| Compound | Symmetry | Method | Remark | Result |
|---|---|---|---|---|
| Rh₅Zr₃ | Cmcm | DFT (r2SCAN) | - | states at the Fermi level 0.36 per eV per atom |
| S₁₉Sm₁₀ | P4₂/n | DFT (r2SCAN) | 4f levels left out | energy above hull 0.0 meV/atom; density 5.60 g/cm³ |